Simulation summary

LiMoO6P [P21/c] / DFT-HSE06 / electronic permittivity: 3.03 / refractive index: 1.74 / birefringence: 0.152 / reflectance below the gap: 0.073 / electronic polarisability: 10.8 Å³ per formula unit